DFT results

## ZrHf₃C₂N₂ (#6), uniaxially strained by +1% along [001]
MACE-MPA-0 (machine-learned potential) results
mean atomic volume: 12 Å³ per atom

## Al₂YLaO₆ (#155)
GW (G₀W₀@PBE) results
calculated band gap Eg: 6.9 eV

## ordered Mg₀.₂Zn₀.₈O (#160)
PBE results
effective mass of electrons: 0.18 m_0

## Ti2SiGe (Pmma)
WC results
calculated band gap Eg: 0.0 eV